Calculated properties

Formula, System, Theory, Remark, Result
activated complex for hydrogen diffusion into the (110) face of tungsten, "1.8 H atoms/nm², between its most stable site on the surface and that up to 2.15 Å deep", rev-vdW-DF2, -, height of H above the clean surface's top atoms -0.80 Å; distance from H to the nearest W 1.78 Å; Bader charge of H -0.47 e
activated complex for hydrogen diffusion into the (111) face of palladium, "1.7 H atoms/nm², between its most stable site on the surface and that up to 2.15 Å deep", rev-vdW-DF2, -, height of H above the clean surface's top atoms -0.30 Å; distance from H to the nearest Pd 1.72 Å; Bader charge of H -0.04 e
transition state for diffusion of H into the Si-terminated tetragonal WSi2(112) surface, "1.2 H atoms/nm², between its most stable site up to 2.15 Å deep and that 2.15 to 4.3 Å deep", rev-vdW-DF2, -, height of H above the clean surface's top atoms -3.27 Å; distance from H to the nearest Si 1.74 Å; distance from H to the nearest W 1.75 Å; Bader charge of H -0.57 e
subsurface H interstitial at the Al-terminated Al₃Ti(110) surface, "1.4 H atoms/nm², most stable site 2.15 to 4.3 Å deep", rev-vdW-DF2, -, height of H above the clean surface's top atoms -3.81 Å; distance from H to the nearest Ti 1.79 Å; distance from H to the nearest Al 1.92 Å; Bader charge of H -1.08 e
subsurface H interstitial in Pt(111), "the most weakly bound atom of an adsorbed layer of 14.8 H atoms/nm² (7 per cell), with the others left on the surface, most stable site 2.15 to 4.3 Å deep", rev-vdW-DF2, -, height of H above the clean surface's top atoms -2.84 Å; distance from H to the nearest Pt 1.81 Å; distance from H to the nearest other H of the layer 3.90 Å; Bader charge of H -0.02 e
H adsorbed on Al/Ni-terminated NiAl(110), "1.4 H atoms/nm², most stable site", rev-vdW-DF2, -, height of H above the clean surface's top atoms 0.80 Å; distance from H to the nearest Ni 1.69 Å; distance from H to the nearest Al 2.01 Å; Bader charge of H -0.40 e
adsorbed H atom on PtSi(011) with Si termination, "axes b < a < c, 1.3 H atoms/nm², most stable site", rev-vdW-DF2, "run without spin, though it may be magnetic", height of H above the clean surface's top atoms 1.37 Å; distance from H to the nearest Si 1.50 Å; Bader charge of H -0.57 e
atomic hydrogen incorporated interstitially in tetragonal MoSi₂ just below its Si-terminated (112) facet, "the most weakly bound atom of an adsorbed layer of 9.7 H atoms/nm² (8 per cell), with the others left on the surface, most stable site 2.15 to 4.3 Å deep", rev-vdW-DF2, -, height of H above the clean surface's top atoms -3.52 Å; distance from H to the nearest Si 1.78 Å; distance from H to the nearest Mo 1.84 Å; distance from H to the nearest other H of the layer 4.64 Å; Bader charge of H -0.54 e
subsurface interstitial H under the Ru/Si-terminated CsCl-type RuSi(110) surface, "the most weakly bound atom of an adsorbed layer of 9.6 H atoms/nm² (7 per cell), with the others left on the surface, most stable site 2.15 to 4.3 Å deep", rev-vdW-DF2, -, height of H above the clean surface's top atoms -3.61 Å; distance from H to the nearest Ru 1.69 Å; distance from H to the nearest Si 1.82 Å; distance from H to the nearest other H of the layer 5.29 Å; Bader charge of H -0.33 e
activated complex for hydrogen diffusion into the (0001) face of ruthenium, "the most weakly bound atom of an adsorbed layer of 15.7 H atoms/nm² (9 per cell), with the others left on the surface, between its most stable site up to 2.15 Å deep and that 2.15 to 4.3 Å deep", rev-vdW-DF2, -, height of H above the clean surface's top atoms -1.99 Å; distance from H to the nearest Ru 1.68 Å; distance from H to the nearest other H of the layer 3.10 Å; Bader charge of H -0.17 e
activated complex for hydrogen diffusion into the (100) face of iridium, "1.7 H atoms/nm², between its most stable site up to 2.15 Å deep and that 2.15 to 4.3 Å deep", rev-vdW-DF2, "the real surface reconstructs, unlike this one", height of H above the clean surface's top atoms -2.48 Å; distance from H to the nearest Ir 1.69 Å; Bader charge of H -0.10 e
activated complex for hydrogen diffusion into the (111) face of copper, "the most weakly bound atom of an adsorbed layer of 15.8 H atoms/nm² (8 per cell), with the others left on the surface, between its most stable site on the surface and that up to 2.15 Å deep", rev-vdW-DF2, -, height of H above the clean surface's top atoms -0.12 Å; distance from H to the nearest Cu 1.59 Å; distance from H to the nearest other H of the layer 2.72 Å; Bader charge of H -0.24 e